Calculated properties

gas-phase reaction Hf(NMe2)3(NEtMe) → HfH(NMe2)3 + MeN=CHMe
functional: ωB97M-V//PBE0-D3(BJ)
remark: not checked against measurements
ΔH_298K for the reaction: 170.8 kJ mol⁻¹
Gibbs free energy of reaction at 298 K and 1 bar: 119 kJ mol⁻¹
Gibbs free energy of reaction at 500 K and 1 bar: 82 kJ mol⁻¹
Gibbs free energy of reaction at 700 K and 1 bar: 44 kJ mol⁻¹

dissociative electron attachment to gas-phase SiHF2Cl yielding SiF2Cl⁻ + H
functional: r2SCAN-D4//ωB97X-D3(BJ)
remark: not checked against measurements
thermochemical reaction threshold ΔE(0 K): 1.51 eV

an isolated pair of neutral W and Au atoms, lowest electronic state found, positive if the Au end is positive
functional: scalar-relativistic r2SCAN
electric dipole moment at an internuclear distance of 1 Å: -1.24 D
electric dipole moment at an internuclear distance of 1.1 Å: -1.55 D
electric dipole moment at an internuclear distance of 1.2 Å: -1.99 D
electric dipole moment at an internuclear distance of 1.3 Å: -2.56 D
electric dipole moment at an internuclear distance of 1.4 Å: -3.30 D
electric dipole moment at an internuclear distance of 1.5 Å: -3.41 D

methylated amorphous SiO2 (a model of SiOCH), with 2.8 Si-CH3 and 1.4 OH per nm², reaction O-H* + RuCpEt(CO)2 → O-Ru(C5H5)(CO)2* + C2H6 (RuCpEt(CO)2 = dicarbonyl(cyclopentadienyl)(ethyl)ruthenium) at a full inhibitor layer of acetic acid (bound by AcOH + OH* → C2H3O2* + H2O; 0.7 per nm²), 1.45 nm² cell
functional: r2SCAN+rVV10
remark: one patch of a glass that a learned potential made; the slab may have a lower form
Bader charge of the reacting O atom at the transition state: -1.57 e
Bader charge of the reacting H atom at the transition state: 0.24 e
Bader charge of the reacting Ru atom at the transition state: 0.93 e
Bader charge of the reacting C atom at the transition state: -0.20 e

gaseous VI⁻, quartet, anion of: vanadium monoiodide
functional: ωB97X-D3(BJ)
remark: a ground state's spin is unsure
energy of zero-point vibrations: 0.012 eV
vibrational wavenumber in the harmonic approximation: 194 cm⁻¹

VSi2 [P6222], H migration by the interstitial mechanism, no tunneling, in the slowest direction, within the (001) plane
functional: r2SCAN+rVV10 + harmonic transition-state theory on rescaled r2SCAN geometries and vibrations
remark: not checked against measurements
log₁₀ D (D in m²/s) at 100 °C: -12.8
log₁₀ D (D in m²/s) at 400 °C: -9.8
log₁₀ D (D in m²/s) at 800 °C: -8.5
activation energy for diffusion from the Arrhenius slope at 400 °C: 0.48 eV
log₁₀ of the diffusivity prefactor in m²/s at 400 °C: -6.2

He–W pair (neutral atoms, isolated), lowest electronic state found, positive when W carries the partial positive charge
functional: scalar-relativistic r2SCAN
electric dipole moment at an internuclear distance of 1.4 Å: -0.92 D
electric dipole moment at an internuclear distance of 1.5 Å: -1.33 D
electric dipole moment at an internuclear distance of 1.6 Å: -2.58 D
electric dipole moment at an internuclear distance of 1.8 Å: -2.11 D
electric dipole moment at an internuclear distance of 2 Å: -1.63 D
electric dipole moment at an internuclear distance of 2.2 Å: -1.21 D

amorphous InGaZnO4 of low density (5.24 g/cm³), Ga atom (bonded to 4 O at 1.82 to 1.89 Å), defect-free, quenched sample 5
functional: HSE06 on r2SCAN geometries
remark: such values missed their lab check; a learned potential made the glass
quadrupole interaction constant C_Q of the ⁷¹Ga nucleus: 11.2 MHz

Hf0.5Zr0.5O2 in the tetragonal P42/nmc structure with Gd replacing 12.5% of the cations, charge-balanced by vacancies on 3.12% of the O sites, film constrained in plane to the (111) net of the polar phase, biaxially strained by +2%, own lowest-energy orientation, alloy modeled by one Hf14Zr14Gd4O62 SQS
functional: r2SCAN+rVV10
remark: the tetragonal cell is distorted, and is tetragonal only on average
effective coordination number of O: 3.3
mean bond length at O sites: 2.160 angstrom

gaseous Cu(NMe2), name: (dimethylamido)copper
functional: ωB97X-D3(BJ)
charge on the Cu atom from Hirshfeld population analysis (HPA): 0.38 e
Hirshfeld charge of the dimethylamido group: -0.38 e

amorphous Ta2O5 with 4.7 OH per nm², reaction O-H* + MoO2Cl2 → O-MoO2Cl* + HCl at a full inhibitor layer of (dimethylamino)trimethylsilane (bound by SiMe3(NMe2) + H* → SiC3H9* + C2H7N; 3.9 per nm²), 1.27 nm² cell, gas at 10 Pa
functional: transition-state theory on ωB97M-V//r2SCAN+rVV10
remark: not checked against measurements; from a constrained structure, not a true saddle; one patch of a glass that a learned potential made; the constraint may raise the top; the slab has a lower form; the true top may be higher; with estimated vibrations
Arrhenius activation energy of the surface reaction starting from the adsorbed state at 400 °C: 2.27 eV
lg(k/s⁻¹) for the reaction starting from the adsorbed state, 400 °C: -6.2
log10 of the reactive sticking coefficient at 400 °C: -20.4

decomposition of surface-bound SiHCH3 to surface-bound SiCH3 and hydrogen adatom on W(110)
functional: harmonic transition-state theory on optB88-vdW//rev-vdW-DF2
remark: the same calculation in rev-vdW-DF2 missed its lab check on barriers
log10(k_f/s⁻¹) at 200 °C: 12.9
log10(k_f/s⁻¹) at 300 °C: 13.0
log10(k_f/s⁻¹) at 400 °C: 13.0
log10 of the reverse rate constant in s⁻¹ at 300 °C, per site at unit coverages: 9.3